At the hybrid DFT (HSE06) level, VP₄ [C2/c, no. 15] ((100) biaxial strain, ε = -2.4%) shows a lowest zone-center optical phonon frequency (negative if imaginary) of 108.9 cm⁻¹.